Calculated properties

- MoP2 (Cmc21), -2% biaxial strain in the (100) plane: vdW-DF3-opt1 DOS near E$_{F}$ (about ±0.2 eV) 0.184 states/eV per atom, strain energy 15.36 meV/atom, avg. in-plane stress (+ = tension) -8.470 GPa
- Cs$_{2}$TeBr$_{4}$I$_{2}$ (I4/mmm): LDA calculated direct band gap 1.764 eV
- Zn4InHg3Al4 (I4mm): optPBE-vdW (remark: doubtful) DOS near E$_{F}$ (about ±0.4 eV) 0.347 states/eV per atom
- NaIrTe2 (P63/mmc), -0.75% biaxial strain in the (0001) plane: LDA calculated E$_{g}$ 0.38 eV